{"compound": "bare Si(001)-2×1", "system": "band of the symmetric stretch of H bonded to two Si (one mode per cell) at the reacting site after the step Si2H6(g) → Si2H5* + H* (at the two atoms of one dimer (bare Si and bare Si)), in-plane cell area of 2.4 nm²", "method": "r2SCAN+rVV10", "remark": "not checked against measurements; the product may have lower forms", "per-cell infrared absorption intensity for light polarized normal to the surface [km/mol]": 13}
{"compound": "amorphous InGaZnO₄ with 6.9 OH/nm²", "system": "band of the Ga-O stretch of O bonded to Ga and Mo (mixed with the Mo-O stretch of O bonded to Ga and Mo; one mode per cell) at the reacting site before the step O-H* + O-MoO2Cl* → (O)2MoO2* + HCl (earlier: MoO2Cl2 binds at O-H and loses Cl as HCl), in-plane cell area of 1.2 nm²", "method": "DFT-PBEsol", "remark": "not checked against measurements; one small patch, and a learned potential made the glass; less sure, as it couples to atoms that were held", "per-cell infrared absorption intensity for light polarized normal to the surface [km/mol]": 4.1}
{"compound": "p(2×2)-O on Ru(0001) at a quarter monolayer in hcp hollows", "system": "band of the symmetric Pt-C stretch of CH3 bonded to Pt (one mode per cell) at the reacting site after the step Pt(MeCp)Me3 → C9H15Pt* + H* (Pt(MeCp)Me3 dissociates at a C-H bond of the ring's methyl), in-plane cell area of 1.0 nm²", "method": "r2SCAN+rVV10", "remark": "not checked against measurements; the product may have lower forms", "per-cell infrared absorption intensity for light polarized normal to the surface [km/mol]": 9.1}
{"compound": "hydroxylated (001)-oriented monoclinic HfO₂ surface with 7.6 × 10¹⁴ bridging OH/cm²", "system": "band of the bend of OH bonded to two Hf (the 4th highest in wavenumber of 5 such; 2 modes per cell) at the reacting site after the step O-H* + (O)2HfCl2* → (O)3HfCl* + HCl (earlier: HfCl4 binds at O-H and loses Cl as HCl, then the grafted group loses Cl as HCl to another O-H; one surface proton had also moved), in-plane cell area of 1.1 nm²", "method": "DFT-PBEsol", "remark": "not checked against measurements; the product may have lower forms", "per-cell infrared absorption intensity for light polarized normal to the surface [km/mol]": 26}
{"compound": "α-cristobalite SiO2(101) with 4.9 single silanols per nm²", "system": "band of the antisymmetric N-C stretch of CH3 bonded to N (mixed with the rock of CH3 bonded to N; 2 modes per cell) at the reacting site after the step O-SiMe3* + SiH(NMe2)3 → O-SiH(NMe2)2* + SiMe3(NMe2) (earlier: SiMe3(NMe2) binds at O-H and loses NMe2 as HNMe2), 1.6 nm² cell", "method": "DFT-PBEsol", "remark": "not checked against measurements; the product may have lower forms; rough, from few k-points", "infrared band strength per cell, summed over the two in-plane axes [km/mol]": 100}
{"compound": "β-Si₃N₄(0001) functionalized with NH₂ at 6.0/nm² and NH at 6.0/nm²", "system": "band of the wag of NH2 bonded to Hf and Si (the 3rd highest in wavenumber of 3 such; one mode per cell) at the reacting site before the step N-H* + N-HfCl3* → (N)2HfCl2* + HCl (earlier: HfCl4 binds at N-H and loses Cl as HCl), in-plane cell area of 1.5 nm²", "method": "DFT-PBEsol", "remark": "not checked against measurements; less sure, as it couples to atoms that were held", "per-cell infrared absorption intensity for light polarized normal to the surface [km/mol]": 16}
{"compound": "hydroxylated α-Al2O3(0001), with 15.3 bridging OH per nm²", "system": "band of the O-H stretch of OH bonded to two Al (the lower in wavenumber of 2 such; one mode per cell) at the reacting site before the step O-H* + Si(nPr)Cl3 → O-Si(nPr)Cl2* + HCl, 1.4 nm² cell", "method": "DFT-PBEsol", "remark": "not checked against measurements; rough, from few k-points", "infrared band strength per cell, summed over the two in-plane axes [km/mol]": 27}
{"compound": "bare Ir(111)", "system": "band of the umbrella of CH3 bonded to Si (2 modes per cell) at the reacting site after the step SiMe3* → SiMe2* + Me* (earlier: SiMe3(NMe2) dissociates at its bond to NMe2), 1.0 nm² cell", "method": "DFT-PBEsol", "remark": "not checked against measurements; the product may have lower forms", "per-cell infrared absorption intensity for light polarized normal to the surface [km/mol]": 8.3}